First-principles data

the reaction CH3CH* → CH3C* + H* on Ru(10-15) by RPBE//rev-vdW-DF2 (remark: not checked against measurements) => reaction energy relative to isolated adsorbed species, without coadsorbate interactions -0.31 eV
Mo(110) surface, no adsorbates or surface termination groups, reaction WF6 → WF5* + F* (dissociative adsorption), 1.12 nm² surface cell by rev-vdW-DF2//r²SCAN+rVV10 (remark: not checked against measurements) => reaction energy relative to the separated reactants, product at the best site found -3.15 eV